YTa₂Os₃ [P4/mmm] by r2SCAN => E_form -0.34 eV per atom
CeRhGe₃ [I4mm] by r2SCAN => E_form -0.76 eV per atom
TbBS₃ [Pna2₁] by PBE => E_form -1.23 eV per atom
K₂PbS₃ [Cmc2₁] by r2SCAN+rVV10 => E_form -0.86 eV per atom
Rb₂AgGaBr₆ [Fm3̄m] by HSEsol => E_form -1.21 eV per atom
Cs₅MnO₄ [P1̄] by r2SCAN => E_form -1.45 eV per atom
Li₁₃Sb₃Te₂ [I4/mmm] by PBEsol => E_form -0.76 eV per atom
Ti₂Pt [I4/mcm] by r2SCAN => E_form -0.69 eV per atom
NaCuZnTe₂ [P3m1] by PBE => E_form -0.45 eV per atom
CrReO₄ [C2/m] by r2SCAN+rVV10 => E_form -2.07 eV per atom
CoV₂O₆ [C2] by r2SCAN => E_form -2.19 eV per atom
Th2FeOs3 [P63/mmc] by r2SCAN => E_form -0.18 eV per atom
Co₃Pt [Pmm2] by r2SCAN => E_form -0.05 eV per atom
MnPdO₃ [Fddd] by r2SCAN+U => E_form -1.11 eV per atom
Ba₂Fe₂O₅ [C2] by r2SCAN => E_form -2.32 eV per atom
Cs2Na2IrO4 [C2/m] by r2SCAN => E_form -1.40 eV per atom
TmAgH [P4/mmm] by r2SCAN => E_form -0.28 eV per atom
KRuO₃ [Cmcm] by PBE => E_form -1.13 eV per atom
LaFe₃ [P6₃/mmc] by PBE => E_form 0.12 eV per atom
BeZnB₄C₄ [Pm] by r2SCAN => E_form -0.02 eV per atom
Cs₂KLaAs₂ [Ibam] by r2SCAN => E_form -0.90 eV per atom
Ca2SbAs [P212121] by r2SCAN => E_form -1.16 eV per atom
SrPtBi [Pnma] by PBE => E_form -0.77 eV per atom
K2AuBi [Cmcm] by PBE => E_form -0.44 eV per atom
SrAu₂(CN)₄ [P4/mmm] by r2SCAN => E_form -0.12 eV per atom
Pb₂FeWO₆ [Pnma] by r2SCAN+U+rVV10 => E_form -1.78 eV per atom
Lu₂Ni₃ [Cmce] by r2SCAN => E_form -0.44 eV per atom
PbSe [P4/m] by r2SCAN+rVV10 => E_form -0.58 eV per atom; vs expt.: PbSe (Fm-3m): formation enthalpy -102.9 kJ/mol (298 K)
zircon LuVO₄ by PBE => E_form -2.98 eV per atom
Li₂FeCrO₄ [I4̄m2] by r2SCAN+U => E_form -2.16 eV per atom
dhcp FeH [P63/mmc] by r2SCAN => E_form 0.07 eV per atom
Y₂URu₂ [Pbam] by r2SCAN => E_form -0.40 eV per atom